We ran r²SCAN+rVV10 on r²SCAN geometries on an extra Mn atom in hydrogenated amorphous silicon nitride (SiN:H) with 20% H (Fermi level at mid-gap) (remark: not checked against measurements; the glass is a bond-switching model; no lower charge was tried; the guest binds to a flaw of the glass in some cells) and found that its stable charge state q is 0.00 e.

We ran r²SCAN+rVV10 on a shorted capacitor of polar (Pca21) Hf0.5Zr0.5O2 (001) between Mo(110) electrodes (8 cation planes thick, ordered alloy, bcc Mo strained to fit the film, abrupt single-domain model, polarization counted from cubic fluorite, with Sr in place of all the outermost cations and 1 O removed for each outermost cation at its top interface, polarized toward the top interface, at the interface that the polarization points away from) (remark: not checked against measurements; the film became distorted at an interface) and found that its areal number density of film O to electrode Mo contacts is 18.9 per nm², its min. contact length (film O to electrode Mo) is 2.06 Å, its mean contact distance d(O_film–Mo_electrode) is 2.18 Å, its areal number density of film Hf to electrode Mo contacts is 12.6 per nm², its min. contact length (film Hf to electrode Mo) is 2.96 Å and its mean contact distance d(Hf_film–Mo_electrode) is 3.44 Å.